Calculated properties

## CaMg2CdO4 (Cmmm)
v2-sregTM results
remark: doubtful
harmonic mean of the directional hole effective masses: 0.933 m₀